{"formula": "Mn2O(AsO4)", "sg": "C2/c", "xc": "r2SCAN+U", "calculated smallest direct gap [eV]": 0.86}
{"formula": "ordered CdSe0.5S0.5", "sg": "Pmc21", "xc": "r2SCAN meta-GGA", "calculated smallest direct gap [eV]": 1.32}